DFT results

free-standing (001) slab of monoclinic (P21/c) Hf0.5Zr0.5O2 with 3 cation layers, bare, with alternating planes of hafnium and zirconium / LDA on r2SCAN+rVV10 geometries (remark: not checked against measurements) / total energy of the corresponding bulk phase relative to the bulk m-phase (P21/c): 0.3 meV per cation
amorphous Al2O3 with a surface OH density of 7.2 nm⁻², C atom (in CH3; bonded to 3 H, and to Al of the surface) of reacted AlMe3 (split into C2H6Al (on O) and CH3 (on Al)), areal coverage of 0.90 per square nanometer / r2SCAN on r2SCAN+rVV10 geometries (remark: one small patch, and a learned potential made the glass; the surface is metastable, as it has a lower form; other products may be lower) / ground-state Bader charge of C: -0.61 e / net Bader charge of the core-ionized carbon atom, core-hole charge included: -1.33 e / ΔN_Bader of the adsorbate (core-hole state minus ground state, overestimates charge transfer): 0.16
SiIN(C(CH3)(NCH3))(CH3) on CoSi2(111) with Si termination / rev-vdW-DF2 / d_min(N–Si), adsorbate N to surface Si: 1.91 Å / d_min(Si–Co), adsorbate Si to surface Co: 2.19 Å / shortest Si-Si bond length at the adsorbate/surface interface: 2.31 Å / maximum C-N bond length within the adsorbate: 1.47 Å / length of the C–C bond in the adsorbed state: 1.50 Å / intra-adsorbate N–Si bond length: 1.82 Å
a-Ga-Zn-O (cation ratio Ga:Zn = 1:1), Zn atom (bonded to 5 O; 3.93 Å from the defect) at an O vacancy (charge +2; the missing O was bonded to 2 Ga and 1 Zn; nearest metals Zn at 2.7 Å, Ga at 2.7 Å, Ga at 3.1 Å, Zn at 3.7 Å and Ga at 3.8 Å) / DFT (r2SCAN) (remark: such values missed their lab check; a learned potential made the glass) / C_Q (e²qQ/h) of ⁶⁷Zn: -26.7 MHz / asymmetry ηQ of the quadrupole coupling tensor: 0.36
wet-chemical oxidation of the Ge-Ge bond in a Ge(GeH3)(OH)2-GeH3 cluster representing germanium by aqueous PAA (peracetic acid), reactants plus 3 explicit H2O, etchant conc. 1 M, multistep oxidative route / LC-ωPBE-D3(BJ)/SMD//B3LYP-D4 (remark: this method missed its lab check) / ΔG(separated reactants → reactant complex) at 25 °C: 14.9 kJ/mol / Gibbs free energy of the first transition state (Ge-O bond formation and 2 H transfers) relative to the separated reactants at 25 °C: 74.2 kJ/mol / G_rel of the intermediate (adduct, 25 °C, separated reactants as reference): 71.8 kJ/mol / G_rel of TS2 (Ge–O formation, Ge–Ge and O–O scission, 25 °C, zero at isolated reactants): 136.3 kJ/mol / G_rel of the product complex (25 °C, reference: infinitely separated reactants): -369.3 kJ/mol
ion-pair dissociation channel e⁻ + InOF → InO⁺ + F⁻ + e⁻ (gas phase, cation as loosely bound fragments) / CCSD(T)//ωB97X-D3(BJ) (remark: not checked against measurements) / thermodynamic threshold energy at 0 K: 9.62 eV
Si-terminated TaSi2(10-12) slab with adsorbed cyclo[CH2CH2CH2CHCH] / optB88-vdW//rev-vdW-DF2 (remark: the same calculation in rev-vdW-DF2 missed its lab check on binding energies) / adsorption free energy in the harmonic approximation at 200 °C and 10 Pa: 0.35 eV / adsorption free energy in the harmonic approximation at 300 °C and 10 Pa: 0.63 eV / adsorption free energy in the harmonic approximation at 400 °C and 10 Pa: 0.90 eV
Al3Ti (I4/mmm), Zr diffusion by exchange with a vacancy, substitutional on the Al site, paired with V_Al / RPBE on r2SCAN geometries (remark: not checked against measurements; the host rearranges differently round the pair and the lone vacancy) / solute–vacancy binding energy (positive = attractive): 0.68 eV
amorphous In2O3 (a-In2O3), In atom (neighbours O at 2.07, 2.10, 2.13 and 2.22 Å; H at 1.94 Å; nearest metal In at 3.30 Å; 1.94 Å from the defect) at an O vacancy holding two H (charge +2; as one H on metal and a hydroxyl; the missing O was bonded to 4 In; nearest metals In at 2.0 Å, In at 2.1 Å, In at 2.7 Å, In at 2.8 Å and In at 3.8 Å) / LAK on r2SCAN geometries (remark: such values missed their lab check, which had only other elements; a learned potential made the glass) / ¹¹⁵In NQCC (C_Q): 242 MHz / asymmetry ηQ of the quadrupole coupling tensor: 0.73
fluorinated beta-Ga2O3(010), 11.6 F/nm², ligand transfer F* + HBr → Br* + HF, which hands Br to a top Ga atom (originally bonded to 3 F and 2 O), 1.37 nm² supercell / transition-state theory on ωB97M-V//r2SCAN+rVV10 (remark: r2SCAN+rVV10 missed its lab check on barriers; the barrier may be largely the molecule's release from another site; the surface is metastable, as it has a lower form) / log10 of the first-order rate constant in s⁻¹ for reaction of the adsorbed reactant at 150 °C: 10.8 / log10 of the first-order rate constant in s⁻¹ for reaction of the adsorbed reactant at 250 °C: 11.2 / log10 of the first-order rate constant in s⁻¹ for reaction of the adsorbed reactant at 350 °C: 11.5
adsorbate-free Ge(100) with buckled Ge-Ge dimers in a p(2×2) arrangement, N atom (bonded to 2 C, and to Ge of the surface) of intact adsorbed pyridine, areal coverage of 0.78 per square nanometer / r2SCAN on r2SCAN+rVV10 geometries (remark: less sure, as electrons probably drifted into a level that the hole pulls down) / net Bader charge of the core-ionized nitrogen atom, core-hole charge included: -1.25 e / ΔN_Bader of the adsorbate (core-hole state minus ground state, overestimates charge transfer): 0.50
initially bare NiAl(110), after adsorbing 13.0 N per nm², reaction N(g) → N(surface), 0.92 nm² cell / r2SCAN+rVV10 (remark: this method missed its lab check; a rebuilt layer, which a real surface needn't reach) / coverage-averaged reaction energy, 0 → this coverage: -5.44 eV
zircon-type HfSiO4, H interstitial (H_i), charge state -1 / DFT (r2SCAN) / QTAIM charge of a single Hf atom 4.1 Å away from the defect centre: 2.72 e
SiH4 adsorbed on fluorinated rutile TiO2(110), with 5.2 terminal F and 5.2 bridging F per nm², coverage 0.87 per nm², intact / r2SCAN+rVV10 (remark: the surface is metastable, as it has a lower form; at best metastable, as a reacted form is lower in r2SCAN+rVV10) / surface deformation energy: 0.00 eV / deformation energy of the adsorbate: 0.00 eV / interaction energy of adsorbate and substrate frozen in their adsorbed geometries: -0.18 eV / ΔEc,nl on adsorption (nonlocal dispersion term): -0.13 eV / change in zero-point energy upon adsorption: 0.04 eV / highest harmonic vibrational frequency of the adsorbate: 2249 cm⁻¹
pair of (001) TiN electrodes separated by amorphous HfO2 and amorphous SiO2 (stack enriched in O by 1.7 atoms/nm²), added N atom (bonded to 1 Ti at 1.88 Å and 2 Hf at 2.10 to 2.12 Å; 2.1 Å into the amorphous HfO2 from the electrode's outer plane) at interstitial N (2.1 Å into the amorphous HfO2 from the electrode's outer plane) in a stack / r2SCAN ΔSCF (remark: atoms' shifts narrowly missed their lab check; one small model of the interface; includes a wider rearrangement of the stack) / N 1s core-level binding energy referenced to EF and calibrated against one experimental peak: 395.96 eV / N 1s XPS peak shift on the binding-energy scale, measured from the mean position inside the defect-free electrode: -1.21 eV
Ru(0001) with no preadsorbed species, band of the symmetric Ru-N stretch of N bonded to two C and two Ru (mixed with the motion of the slab's own bonds; one mode per cell) at the reacting site before the step NMe2* + H* → HNMe2 (earlier: HNMe2 dissociates at a bond to H), 1.0 nm² surface cell / DFT (PBEsol) / average bond length for the stretching mode: 2.112 Å
V5Si3 (I4/mcm), r2SCAN structure / HSE06 + Boltzmann transport with a constant mean free path (remark: the same calculation in r2SCAN missed its lab check; the mean Hall coefficient's sign depends on the scattering that is assumed) / weak-field ordinary Hall coefficient at 295 K with the magnetic field along the a axis: 2.77 ×10⁻¹⁰ m³/C / ordinary weak-field Hall coefficient at 295 K with the field along the c axis (negative for electron-like carriers): 9.85 ×10⁻¹⁰ m³/C / ordinary Hall coefficient R0 in the weak-field limit at 295 K, averaged over directions (negative for electron-like carriers): 5.13 ×10⁻¹⁰ m³/C
Rh (Fm-3m), iridium replacing rhodium at the pure edge (1/2)⟨110⟩ dislocation, 1/2⟨110⟩(111) slip system, dislocation line along ⟨112⟩, one defect every 9.3 Å along the dislocation / RPBE on PBEsol geometries (remark: the same calculation in r2SCAN missed its lab check in other metals; only the best place tried, as it's hardly bound or is repelled) / defect–dislocation interaction energy, with attraction counted as positive: 0.00 eV
amorphous InGaZnO4 (a-InGaZnO4), Zn atom (bonded to 4 O; 3.67 Å from the defect) at interstitial H (charge +1; as a hydroxyl; nearest metals In at 2.4 Å, In at 2.7 Å, Zn at 2.8 Å, Ga at 2.8 Å and In at 2.9 Å) / HSE06 on r2SCAN geometries (remark: such values missed their lab check; a learned potential made the glass) / C_Q (e²qQ/h) of ⁶⁷Zn: 20.1 MHz
monoclinic ZrO2 (P21/c), F on the O site next to an O monovacancy (F_O–V_O), charge 0, spin 1/2, on the O site with 4 Zr at a mean 2.21 Å and the O site with 3 Zr at a mean 2.09 Å, about C1 symmetry, nucleus: Zr with 6 O at 2.06 to 2.26 Å, 3.34 Å from the atom with the most spin / PBEsol on HSE06 geometries (remark: hardly checked against measurements for such a metal; much of the isotropic part may be the PAW potential's error; the isotropic part is numerically unsure by about 3 MHz; the orbital term is left out, and may be large; the isotropic part lacks core polarization) / ⁹¹Zr Fermi contact term A_iso: -7.13 MHz
adsorbed layer of F atoms on Al/Co-terminated CoAl(110), supercell area of 0.91 nm² / rev-vdW-DF2 (remark: the surface itself rearranges; the program warned about an electronic state) / electron work function at a surface coverage of 11.0 nm⁻²: 5.47 eV / q_Bader per adsorbate (average, 11.0 nm⁻²): -0.87 e / electron work function at a surface coverage of 13.2 nm⁻²: 5.61 eV / q_Bader per adsorbate (average, 13.2 nm⁻²): -0.86 e
HfO2 (Pca21), Hf monovacancy next to an O monovacancy (V_Hf–V_O), charge -3, spin 1/2, on the O site with 3 Hf at a mean 2.10 Å, about C1 symmetry, nucleus: Hf with 6 O at 2.02 to 2.24 Å, with the most spin / DD-PBE0 on HSE06 geometries (remark: hardly checked against measurements for such a metal; the electron may be partly the host's own; the orbital term is left out, and may be large; the isotropic part lacks core polarization) / A_iso(¹⁷⁷Hf): 235 MHz / ¹⁷⁷Hf anisotropic hyperfine parameter b (A∥ = a + 2b): 10.9 MHz
amorphous phase of In-Ga-Zn-O with 3:2:1 cation stoichiometry, In atom (bonded to 5 O; 3.11 Å from the defect) at interstitial H (charge -1; as a hydroxyl; nearest metals Ga at 2.4 Å, In at 2.8 Å, In at 2.9 Å, In at 3.1 Å and Ga at 3.1 Å) / HSE06 on r2SCAN geometries (remark: such values missed their lab check, which had only other elements; a learned potential made the glass; metals trap two of the electrons, and in HSE06 such forms are almost never as stable as charge +1; includes a lasting rearrangement of the glass) / ¹¹⁵In NQCC (C_Q): -152 MHz
two-atom system of uncharged As and La in free space, lowest-energy state found, μ > 0 for La(δ+) polarity / scalar-relativistic r2SCAN / electric dipole moment at an internuclear distance of 0.7 Å: 0.71 D / electric dipole moment at an internuclear distance of 0.8 Å: 1.50 D / electric dipole moment at an internuclear distance of 0.9 Å: 2.54 D / electric dipole moment at an internuclear distance of 1 Å: 3.50 D / electric dipole moment at an internuclear distance of 1.1 Å: 4.01 D / electric dipole moment at an internuclear distance of 1.2 Å: 4.04 D